Computed values

CO2 in P42/mnm, at 4 GPa; LDA; lowest Γ-point phonon frequency excluding acoustic modes (imaginary reported as negative): 158.9 1/cm